DFT (r2SCAN) predicts that rhombohedral MgHgTe2(11-20) surface (space group R3m) (6.9 Å thick) has an ionisation energy of 5.47 eV.